amorphous SiO2 with 4.1 OH per 100 Å² of surface, reaction O-H* + Mo(PhEt)2 → O-Mo(PhEt)(PhEt·H)* (Mo(PhEt)2 = bis(ethylbenzene)molybdenum) at a full inhibitor layer of acetic acid (bound by AcOH + OH* → C2H3O2* + H2O; 3.4 per nm²), 1.45 nm² cell | HSE06-D3(BJ)//r2SCAN+rVV10 (remark: not checked against measurements; a spectator ligand has slipped on or left its metal; one patch of a glass that a learned potential made; the slab has a lower form) | transition-state energy (relative to the separated reactants): 1.64 eV | activation barrier (from the adsorbed state): 2.38 eV | shift of the transition-state energy by the inhibitor (inhibited less uninhibited surface, each at its best site): 1.73 eV | reaction energy (from the separated reactants to the adsorbed products): 1.57 eV